Simulation summary

Q: What does r2SCAN meta-GGA give for tetragonal CaLa2InH in P4/mmm, no. 123?
A: The mean atomic volume is 26.3 Å3/atom.